Crystal	Symmetry	Method	Result
K₂RhOs₃O₁₂	R3̄m	r²SCAN	electric field gradient Vzz at K 0.11 ×10²¹ V/m²; K-site field-gradient asymmetry parameter 0.11; unsigned quadrupole coupling constant (QCC) of K 0.155 MHz; maximum potassium nuclear quadrupole resonance (NQR) frequency 0.077 MHz; electric field gradient Vzz at Rh -3.83 ×10²¹ V/m²; Rh-site field-gradient asymmetry parameter 0.08
MnCo₃Si₄	R3	r²SCAN	electric field gradient Vzz at Mn 0.99 ×10²¹ V/m²; Mn-site field-gradient asymmetry parameter 0.00; unsigned quadrupole coupling constant (QCC) of Mn 7.92 MHz; maximum manganese nuclear quadrupole resonance (NQR) frequency 2.38 MHz; electric field gradient Vzz at Co 4.56 ×10²¹ V/m²; Co-site field-gradient asymmetry parameter 0.19